Calculated properties

According to r2SCAN, Sc2ReSi2 in P4/mbm, no. 127 has a G-modulus of 106 GPa and a Young's modulus (Y) of 257 GPa.

According to r2SCAN, Ta2WSi2N6 in Cmcm has a G-modulus of 221 GPa and a Young's modulus (Y) of 531 GPa.

According to r2SCAN, NaTaS2 in P63/mmc, no. 194 has a G-modulus of 58 GPa and a Young's modulus (Y) of 143 GPa.

According to PBEsol, AlTi6O3 in P63/mmc, no. 194 has a G-modulus of 114 GPa and a Young's modulus (Y) of 283 GPa.

At the r2SCAN level, Zr3TeO8 in P1 shows a G-modulus of 79 GPa and a Young's modulus (Y) of 205 GPa.

At the r²SCAN+U+rVV10 level, MnAlI3 in R-3, no. 148 shows a G-modulus of 7 GPa and a Young's modulus (Y) of 19 GPa.

At the r2SCAN level, Sr2BiNiO6 in P21/c shows a G-modulus of 50 GPa and a Young's modulus (Y) of 134 GPa.

At the r2SCAN level, Gd2Si2O7 in P41212, no. 92 shows a G-modulus of 63 GPa and a Young's modulus (Y) of 165 GPa.

At the r2SCAN level, TaW6Ir in P4/nmm shows a G-modulus of 118 GPa and a Young's modulus (Y) of 313 GPa.

At the LDA level, Ir6BeGa4Al in P4mm, no. 99 shows a G-modulus of 110 GPa and a Young's modulus (Y) of 290 GPa.

At the r²SCAN+rVV10 level, Sc5SnB8Sb in P3m1, no. 156 shows a G-modulus of 111 GPa and a Young's modulus (Y) of 260 GPa.

At the r2SCAN level, Ba3Nb4O12 in Im-3m shows a G-modulus of 115 GPa and a Young's modulus (Y) of 287 GPa.

According to r2SCAN, Sr2Nb6OF16 in I4/m, no. 87 has a G-modulus of 12 GPa and a Young's modulus (Y) of 32 GPa.

At the r2SCAN level, LaGeAsO6 in P312 shows a G-modulus of 71 GPa and a Young's modulus (Y) of 187 GPa.

At the r²SCAN+rVV10 level, Y4GaSe8 in F-43m, no. 216 shows a G-modulus of 13 GPa and a Young's modulus (Y) of 36 GPa.

According to r²SCAN+U, Ni(IO3)2 in P3, no. 143 has a G-modulus of 26 GPa and a Young's modulus (Y) of 63 GPa.